Calculated properties

Within LMBJ, a neutral missing gallium atom in bismuth gallium oxide (BiGaO3) (No. 14) (supercell size: 40 atoms) is found to have a calculated widest gap near the Fermi level of 2.388 eV and a calculated gap between filled and empty levels of 0.790 eV. The (100) surface of Ba2Sr3Pd (Immm) (11.0 Å film) was studied in HSEsol, where its density of states within about 0.2 eV of the Fermi level equals 0.880 states/eV per atom. Within r²SCAN, a neutral In vacancy in CsInBr2 (C2/c) (32-atom cell, from the pure elements) is found to have a defect formation energy of 0.91 eV. Within HSE06, intermetallic Ca3Mg2In2 (No. 71) (remark: doubtful: it includes the strain energy of another functional's geometry) is found to have an energy of formation of -0.32 eV per atom.